Computed values

[DFT (PBEsol)] NaCrO2 (space group C2/m, no. 12): average distance from the Na site to its 2 nearest neighbors = 2.334 Å